Within r2SCAN meta-GGA, a sheet of BiSb3S3Te3 (remark: doubtful: this method may have relaxed the cell to another structure than the given one) is found to have a CBM depth below vacuum of 4.3 eV.
A sheet of BiIn3Sb2Te9 (space group Cm) (1 layer) was studied in BEEF-vdW (remark: doubtful), where its CBM depth below vacuum equals 5.0 eV.
The (100) surface of orthorhombic BeSiN2 (space group Pna21) (12.4 Å film) was studied in DFT-LDA, where its CBM depth below vacuum equals 3.6 eV.
A (10-10)-oriented slab of Cd3 Mg1 S6 Zn2 (~12 Å slab cut parallel to the {11-20} planes of the hexagonal parent structure) was studied in TM, where its CBM depth below vacuum equals 3.9 eV.
Within r2SCAN meta-GGA, a (010) slab of O5 Rb1 Sr2 Ta1 (space group Immm) (12.5 Å thick layer) is found to have a CBM depth below vacuum of 2.6 eV.
A (100) slab of As1 Ga2 In1 N2 (space group Imm2) (3.4 Å thick layer) was studied in MS-B86bl, where its CBM depth below vacuum equals 3.7 eV.
Within r²SCAN+D4, the (10-10) surface of MgZn2F6 (space group P-31m) (13.3 Å film) is found to have a CBM depth below vacuum of 2.9 eV.
Within DFT (PBEsol), a (11-20) slab of Ba1 Li1 P1 (space group P63/mmc) (4.5 Å thick layer) is found to have a CBM depth below vacuum of 1.7 eV.
A two-dimensional crystal of Mo1 Pt1 S6 Sn1 (space group P312) (layer number N = 1) was studied in rVV10, where its CBM depth below vacuum equals 5.6 eV.
A two-dimensional crystal of Au1 Co1 F6 (space group P-1) (2 layers thick) was studied in rMS-RPBEl, where its CBM depth below vacuum equals 7.1 eV.
Within BEEF-vdW, a (10-10) slab of Bi1 Cs2 I6 In1 (space group R-3) (5.1 Å thick layer) is found to have a CBM depth below vacuum of 4.1 eV.
A (11-20) slab of Cr1 Fr1 Se2 (space group R-3m) (7.7 Å thick layer) was studied in HISS, where its CBM depth below vacuum equals 2.6 eV.
Within HSE12s, the (11-20) surface of CsYSnCl6 (space group P312) (10.8 Å film) is found to have a CBM depth below vacuum of 2.4 eV.
A (11-20) slab of Ce1 Cs1 S2 (space group R-3m) (4.2 Å thick layer) was studied in r2SCAN meta-GGA, where its CBM depth below vacuum equals 2.1 eV.
A (11-20) slab of Pb2 S1 Te1 (space group R3m) (12.8 Å thick layer) was studied in HISS, where its CBM depth below vacuum equals 3.4 eV.
A (100) slab of zirconium(IV) sulfide (space group P21/m) (4.8 Å thick layer) was studied in HISS, where its CBM depth below vacuum equals 4.8 eV.